According to r2SCAN+rVV10, the 121Sb Mössbauer effect in cubic cesium antimonide in Fm-3m, no. 225 has an isomer shift against InSb (Sb) of 0.79 mm/s and a quadrupole coupling (Sb) of 0.00 mm/s.
At the r²SCAN level, the 121Sb Mössbauer effect in Zr2Sb in Pnma, no. 62 shows an isomer shift against InSb (Sb) of 2.25 mm/s, a quadrupole coupling (Sb) of -3.57 mm/s, a field gradient Vzz (Sb) of 8.15 ×10²¹ V/m² and a field gradient's asymmetry (Sb) of 0.35.
According to r2SCAN+rVV10, the 121Sb Mössbauer effect in La3SbS5Cl2 in Cc, no. 9 has an isomer shift against InSb (Sb) of -3.65 mm/s, a quadrupole coupling (Sb) of 10.71 mm/s, a field gradient Vzz (Sb) of -24.4 ×10²¹ V/m² and a field gradient's asymmetry (Sb) of 0.24.
According to r²SCAN, the 121Sb Mössbauer spectrum of Nb2Pd9Sb in P4/mmm has an isomer shift against InSb (Sb) of 1.39 mm/s, a quadrupole coupling (Sb) of 0.54 mm/s, a field gradient Vzz (Sb) of -1.23 ×10²¹ V/m² and a field gradient's asymmetry (Sb) of 0.00.